Computed values

Compound; Symmetry; Functional; Remark; Highest zone-center phonon [cm⁻¹]
tetragonal intermetallic PdNi2Ga; P4/mmm; HSE06; "doubtful: it relaxed to a cell whose proportions differ from the given one's by over 8%; without LO-TO splitting"; 242